Calculated properties

## CaBe2Ge2-type Ni$_2$P$_2$Th, (100) facet, NM calculation
DFT-r2SCAN results
vacuum work function: 3.97 eV

## Th-Cu-Ag compound ThCu$_4$Ag [F$\bar{4}$3m, #216]
DFT-r2SCAN results
K$_0$: 126 GPa